Calculated properties

With PET-MAD-S 1.6 (machine-learned potential), we obtain for ordered Na$_{0.5}$Li$_{0.5}$Br (space group P4/mmm) a B$_{0}$ of 24 GPa.
Calculations on Al3P2As (space group Imm2) with PET-OMat-S+D3(BJ) (machine-learned potential) (remark: without LO-TO splitting) yield a highest optical phonon frequency at Γ of 441 cm⁻¹.
With DFT-PBEsol, we obtain for elpasolite cesium sodium indium chloride a lowest Γ-point phonon frequency excluding acoustic modes (imaginary reported as negative) of 20.78 cm⁻¹, an orientationally averaged electronic relative permittivity ε$_{r}$,∞ of 2.977, a mean long-wavelength refractive index of 1.725 and a birefringence Δn (n$_{e}$ − n$_{o}$) of 0.000.
With DFT-PBE, we obtain for C15 CaAl2 (space group Fd-3m) (at 1 GPa) an electronic DOS in a window of about ±0.2 eV centered on the Fermi energy of 0.448 states/eV per atom.
Calculations on zirconium tetrachloride (space group P2/c) (-3% uniaxial deformation along [100]) with PBE+D3(BJ) yield a calculated band gap of 3.64 eV.
Calculations on a nanosheet of MoSTe (in-plane strain: -2%, biaxial) with DFT-PBE yield a mean distance to the closest neighbouring atom of 2.519 angstrom, a geometric thickness (center to center of the outermost atoms) of 3.429 angstrom, a shortest bond length from Mo to its first coordination sphere of 2.421 angstrom and a longest Mo–neighbour distance in the first coordination sphere of 2.714 angstrom.
Calculations on cesium niobate (space group Amm2) with AM05 yield a calculated band gap of 3.73 eV.
With DFT-r2SCAN, we obtain for LiPdGaF$_{6}$ (space group P$\bar{3}$1c) (-1% biaxial strain parallel to (0001)) an electronic DOS in a window of about ±0.4 eV centered on the Fermi energy of 0.566 states/eV per atom, an elastic strain energy of 1.034 meV atom⁻¹ and a half-trace of the in-plane stress tensor (compression negative) of -1.164 GPa.
Calculations on NbZrTi$_{2}$Si$_{8}$ (space group Amm2) with PET-MAD-S 1.6 (machine-learned potential) (remark: without LO-TO splitting) yield a highest optical phonon frequency at Γ of 457 cm⁻¹.
Calculations on CaSrBi (space group Imm2) with PET-MAD-S 1.6 (machine-learned potential) yield a ΔH$_{f}$ of -0.92 eV/atom.
Calculations on ScGe$_{2}$SbTe$_{5}$ (space group P3m1) (applied [11$\bar{2}$0]–[0001] shear of +2.25%) with DFT-PBE yield a calculated lowest direct band-gap energy E$_{dir}$ of 0.412 eV.
With DFT-PBE, we obtain for ordered CuIn$_{0.5}$Al$_{0.5}$O$_{2}$ (space group C2/m) (+1.6% uniaxial deformation along [010]) (remark: doubtful) a harmonic mean of the directional hole effective masses of 2.450 m0.
With DFT-PBEsol, we obtain for CoNi$_{2}$Cu (space group R3m) (+2.4% [11$\bar{2}$0] uniaxial strain, lateral dimensions fixed) a net magnetic moment μ of 0.70 μ_B/atom.
Calculations on LaPb2TaO6 (space group C2/m) (-1.2% biaxial strain in the (001) plane) with DFT-PBE yield a harmonic mean of the directional hole effective masses of 0.905 m0.
Calculations on Rb$_{3}$PBr$_{6}$ (space group Fm$\bar{3}$m) with SevenNet-0 (machine-learned potential) yield a lowest Γ-point phonon frequency excluding acoustic modes (imaginary reported as negative) of -34.97 cm⁻¹.
With DFT-HSE06, we obtain for ScCu2InO4 (space group P-3m1) (+3% biaxial strain in the (0001) plane) a calculated band gap of 2.00 eV.